Calculated properties

MACE-MPA-0 (machine-learned potential) gives silver substituting for cadmium (site 3 of 4) in ZnCd4MgS6 (space group P3m1, No. 156) (1 in every 16 substituted) an energy of substitution of 1.44 eV.